First-principles data

Task: estimate the r²SCAN+rVV10 result for monoclinic GaTe (space group C2/m).
Answer: E_form -0.4 eV per atom
As measured, it has a formation enthalpy of -78.8 kJ/mol, or -0.40835 eV/atom (298 K, calorimetry).